ωB97X-D3(BJ) run on product complex of the gas-phase protolysis Ni(Me-amd)2 + HCOOH → Ni(Me-amd)(HCOO) + HMe-amd, singlet; HMe-amd: N,N'-dimethylacetamidine, Me-amd: N,N'-dimethylacetamidinate finished: Ni–N distance (bond broken in the reaction) = 1.91 Å, bond order (Mayer) of the Ni–N bond broken on going from reactants to products = 0.55, H–O distance (bond broken in the reaction) = 1.83 Å, bond order (Mayer) of the H–O bond broken on going from reactants to products = 0.13, separation of the nickel and oxygen atoms between which the reaction forms a bond = 1.90 Å, Ni–O Mayer BO (bond made in the reaction) = 0.58